Crystal & Symmetry & Functional & Remark & Energy of mixing from PbSe and SnSe in the Fm-3m structure [meV/atom] \\
\hline
cubic Pb3SnSe4 & #221 & DFT-PBE & doubtful: the cell and its end members may not have kept one structure & 4.838 \\